Simulation summary

| Compound | Space group | System | Theory | Result |
|---|---|---|---|---|
| tetragonal Ba2Li2STeF2 | P4mm, No. 99 | - | B3LYP | calculated smallest direct gap 4.066 eV; median energy of the optical transitions 7.633 eV |
| monoclinic ordered ScSbSe1.5Te1.5 | Pm, No. 6 | - | HSEsol | calculated smallest direct gap 0.730 eV |
| orthorhombic BaAu2P4 | Fddd, No. 70 | at 6 GPa | HSE06 hybrid DFT | calculated smallest direct gap 1.188 eV |
| triclinic Y3CuS6 | P-1, No. 2 | - | TPSSh | calculated smallest direct gap 0.806 eV |
| tetragonal Cs3NbO8 | I-42m, No. 121 | - | GW (G₀W₀@HSE06) | calculated smallest direct gap 6.291 eV |
| rhombohedral ordered Cd0.25Hg0.75S | R3m, No. 160 | -1.2% uniaxial strain along [11-20] | HSE06 hybrid DFT | calculated smallest direct gap 0.683 eV |
| monoclinic SbAlBr6 | C2/m, No. 12 | - | HSE06+D3 | calculated smallest direct gap 3.739 eV |
| triclinic C3S8 | P-1, No. 2 | at 1.5 GPa | DFT-LDA | calculated smallest direct gap 1.262 eV |
| triclinic C14H10N4O4 | P-1, No. 2 | -2.4% uniaxial strain along [100], other dimensions held | rVV10 | calculated smallest direct gap 2.440 eV |
| rhombohedral BaTl2Se2O8 | R-3m, No. 166 | +5.4% shear strain between [0001] and [11-20] | r2SCAN meta-GGA | calculated smallest direct gap 4.553 eV |
| SrMg2O3 | Immm | - | HSE06 hybrid DFT | calculated smallest direct gap 4.980 eV; hole mass (harmonic mean over directions) 0.886 m_e |
| hexagonal ordered Si0.5Sn0.5 | P6_3mc, No. 186 | +3% biaxial strain in the (0001) plane | B3PW91 | calculated smallest direct gap 0.690 eV |
| Rb2NaTa3O9 | P-3m1 | - | TASK | calculated smallest direct gap 3.359 eV |
| monoclinic Al2B4As3PSb2 | Cm, No. 8 | +3% uniaxial strain along [010] | r2SCANh+SOC | calculated smallest direct gap 0.935 eV |
| C4MnNS5 | C2/c | - | rVV10 | calculated smallest direct gap 1.288 eV |
| tetragonal Ge2Sn3ZnO6 | P4mm, No. 99 | - | HSE06 hybrid DFT | calculated smallest direct gap 1.672 eV; hole mass (harmonic mean over directions) 1.319 m_e |
| Cd3Hg3S4Te2 | P3m1 | - | B3PW91 | calculated smallest direct gap 0.221 eV |
| trigonal HfSn2S2Se4 | P3m1, No. 156 | - | HSE06+D3(BJ) | calculated smallest direct gap 1.723 eV |
| cubic ordered Mg0.25Zn0.75Se | P-43m, No. 215 | - | evGW0@r2SCAN | calculated smallest direct gap 3.199 eV |
| triclinic C22H12Te4 | P-1, No. 2 | - | HSE06+D3(BJ) | calculated smallest direct gap 1.631 eV; hole mass (harmonic mean over directions) 1.908 m_e |
| monoclinic WAlO4 | C2/m, No. 12 | +2% biaxial strain in the (100) plane | HSE06 hybrid DFT | calculated smallest direct gap 2.354 eV; energy relative to the unstrained cell 10.39 meV/atom; mean in-plane stress, positive in tension 8.614 GPa |
| CsNaTlPO4 | I-4 | - | WC | calculated smallest direct gap 3.560 eV |
| rhombohedral Hg2Mg5S4Se3 | R3m, No. 160 | - | MS1 | calculated smallest direct gap 0.550 eV |
| Ba3CaS4 | P4/mmm | - | HSE06 hybrid DFT | calculated smallest direct gap 3.067 eV; shear modulus (Hill average) 27.61 GPa; Young's modulus (Hill average) 69.06 GPa; elastic constant C11 80.55 GPa; elastic constant C12 38.65 GPa; elastic constant C13 19.13 GPa |